formula	system	functional	remark	result
reaction Al(N(CH3)2)2(Me-amd)* → Al(N(CH3)2)(Me-amd)* + N(CH3)2* on Al/Cu-terminated η2-CuAl(001) (axes b < c < a)	Me-amd: N,N'-dimethylacetamidinate	harmonic transition-state theory on r2SCAN+rVV10//rev-vdW-DF2	the same calculation in rev-vdW-DF2 missed its lab check on barriers; the barrier may be too low, as DFT didn't follow the whole path	200 °C forward rate constant, log10(k/s⁻¹) 3.5; 300 °C forward rate constant, log10(k/s⁻¹) 5.3; 400 °C forward rate constant, log10(k/s⁻¹) 6.6; log10(k_rev/s⁻¹) at 300 °C, per site at unit coverages 6.6; log10 of the fraction of gas-phase collisions with the surface that lead to reaction at 300 °C 0.0
reaction Ir(MeCp)(chd)* → Ir(MeCp)* + chd* on Ir(111) precovered with 1.2 (MeCp) per nm²	1.61 nm² cell, chd: 1,3-cyclohexadiene	harmonic transition-state theory on RPBE//rev-vdW-DF2	the path may rise further; only an estimate, as no saddle converged; may be too fast, as any rise to the separated fragments isn't counted; the reactant is unbound in this method, so this means little	200 °C forward rate constant, log10(k/s⁻¹) -5.8; 300 °C forward rate constant, log10(k/s⁻¹) -2.7; 400 °C forward rate constant, log10(k/s⁻¹) -0.5
MoO₂Cl₂(a) → MoOCl₂(a) + O(a) on the Mo(321) surface with a preadsorbed aluminum density of 5.4 atoms/nm²	in-plane cell area 1.11 nm²	harmonic transition-state theory on rev-vdW-DF2	this method missed its lab check on clean surfaces' barriers; it may split as it lands; may be too fast, as any rise to the separated fragments isn't counted	200 °C forward rate constant, log10(k/s⁻¹) 8.5; 300 °C forward rate constant, log10(k/s⁻¹) 9.3; 400 °C forward rate constant, log10(k/s⁻¹) 9.9
reaction Si2H6* → 2 SiH3* on Si-terminated CoSi2(111) precovered with 2.7 (Cp) per nm²	in-plane cell area 1.49 nm²	harmonic transition-state theory on r2SCAN+rVV10//rev-vdW-DF2	the same calculation in rev-vdW-DF2 missed its lab check on clean surfaces' barriers; the barrier may be far too high, as the path may not begin at the reactant's lowest pose; the layer rearranges into a higher form than its reference, and a lower one may exist; the search may have missed a lower arrangement of the layer	200 °C forward rate constant, log10(k/s⁻¹) -10.3; 300 °C forward rate constant, log10(k/s⁻¹) -6.6; 400 °C forward rate constant, log10(k/s⁻¹) -3.9; log10(k_rev/s⁻¹) at 300 °C, per site at unit coverages -10.6; log10 of the reactive sticking coefficient at 300 °C, neglecting site blocking by the layer -18.8
reaction Ru(C2H5)Cp(CO)2* → Ru(C2H5)(CO)2* + (Cp)* on Ru(0001) precovered with 7.5 NH per nm²	in-plane cell area 1.59 nm²	harmonic transition-state theory on optB88-vdW//rev-vdW-DF2	the same calculation in rev-vdW-DF2 missed its lab check on clean surfaces' barriers; the layer has a lower arrangement that the search missed; may be too fast, as any rise to the separated fragments isn't counted	200 °C forward rate constant, log10(k/s⁻¹) -3.0; 300 °C forward rate constant, log10(k/s⁻¹) 0.2; 400 °C forward rate constant, log10(k/s⁻¹) 2.5
Si₃H₈* dissociation to SiH₃SiH₂* and SiH₃* on the Si-terminated Mo₃Si(110) surface at a precoverage of 5.9 I nm⁻²	in-plane cell area 1.35 nm²	harmonic transition-state theory on optB88-vdW//rev-vdW-DF2	the same calculation in rev-vdW-DF2 missed its lab check on clean surfaces' barriers; it may split as it lands; the layer rearranges into a higher form than its reference, and a lower one may exist; no saddle, and the path may rise further	200 °C forward rate constant, log10(k/s⁻¹) -8.7; 300 °C forward rate constant, log10(k/s⁻¹) -5.5; 400 °C forward rate constant, log10(k/s⁻¹) -3.3
reaction Ni(iPr-amd)2* + H* → Ni(iPr-amd)* + HiPr-amd* on Ni/Si-terminated NiSi(010) (axes b < a < c)	HiPr-amd: N,N'-diisopropylacetamidine, iPr-amd: N,N'-diisopropylacetamidinate	harmonic transition-state theory on rev-vdW-DF2	this method missed its lab check on barriers; the surface itself rearranges; the barrier may be far too high, as the path may not begin at the reactant's lowest pose; only an estimate, as no saddle converged	lg(k_f/s⁻¹) at 200 °C, site-normalised, unit coverages 0.8; lg(k_f/s⁻¹) at 300 °C, site-normalised, unit coverages 2.9; lg(k_f/s⁻¹) at 400 °C, site-normalised, unit coverages 4.4
CH₃OH(ads) → CH₂OH(ads) + H(ads) on Rh(111) at a PF₃ precoverage of 3.0 nm⁻²	in-plane cell area 1.01 nm²	harmonic transition-state theory on RPBE//rev-vdW-DF2	-	200 °C forward rate constant, log10(k/s⁻¹) 4.6; 300 °C forward rate constant, log10(k/s⁻¹) 6.0; 400 °C forward rate constant, log10(k/s⁻¹) 7.0; log10(k_rev/s⁻¹) at 300 °C, per site at unit coverages 7.0
reaction AlH3(N(CH3)3)* → AlH3* + N(CH3)3* on Al/Sc-terminated Al3Sc(111) precovered with 2.5 Me-amd per nm²	2.03 nm² cell, Me-amd: N,N'-dimethylacetamidinate	harmonic transition-state theory on optB88-vdW//rev-vdW-DF2	the same calculation in rev-vdW-DF2 missed its lab check on clean surfaces' barriers; the layer rearranges into a higher form than its reference, and a lower one may exist; it may split as it lands; only an estimate, as no saddle converged; may be too fast, as any rise to the separated fragments isn't counted	200 °C forward rate constant, log10(k/s⁻¹) 8.8; 300 °C forward rate constant, log10(k/s⁻¹) 9.7; 400 °C forward rate constant, log10(k/s⁻¹) 10.4
the reaction SiH2Cl2* → SiHCl2* + H* on Si-terminated tetragonal WSi2(112) precovered with 12.9 O per nm²	1.24 nm² cell	harmonic transition-state theory on r2SCAN+rVV10//rev-vdW-DF2	the same calculation in rev-vdW-DF2 missed its lab check on clean surfaces' barriers; the surface itself rearranges; the barrier may be too high, as the path starts above the reactants' lowest state; the layer rearranges into a higher form than its reference, and a lower one may exist; may include a further rebuilding of the surface	200 °C forward rate constant, log10(k/s⁻¹) -8.8; 300 °C forward rate constant, log10(k/s⁻¹) -5.2; 400 °C forward rate constant, log10(k/s⁻¹) -2.7; log10(k_rev/s⁻¹) at 300 °C, per site at unit coverages -8.3
reaction Zr(CH3)CpCl2* → ZrCpCl2* + CH3* on Al-terminated D023-ZrAl3(110)	-	harmonic transition-state theory on RPBE//rev-vdW-DF2	-	200 °C forward rate constant, log10(k/s⁻¹) 12.8; 300 °C forward rate constant, log10(k/s⁻¹) 12.8; 400 °C forward rate constant, log10(k/s⁻¹) 12.8; log10(k_rev/s⁻¹) at 300 °C, per site at unit coverages 5.1
SiF₂CH₃* dissociation into CH₃* + SiF₂* on the silicon-terminated (210) surface of HfSi (b < c < a setting)	-	harmonic transition-state theory on r2SCAN+rVV10//rev-vdW-DF2	the same calculation in rev-vdW-DF2 missed its lab check on barriers	200 °C forward rate constant, log10(k/s⁻¹) 1.7; 300 °C forward rate constant, log10(k/s⁻¹) 3.6; 400 °C forward rate constant, log10(k/s⁻¹) 5.0; log10(k_rev/s⁻¹) at 300 °C, per site at unit coverages 10.9